First-principles data

r2SCAN+rVV10 gives RbPu2SbS8 (#8) a NV (300 K) of 4.6e+19 cm⁻³, a separation of the two highest valence bands in the VBM spin channel of 0.16 eV and a separation of the valence-band edges of the two spin channels of 0.42 eV.
r2SCAN+rVV10 predicts that K2AgPu2S6 (#12) has a NV (300 K) of 1.8e+20 cm⁻³, a separation of the two highest valence bands in the VBM spin channel of 0.00 eV and a separation of the valence-band edges of the two spin channels of 0.24 eV.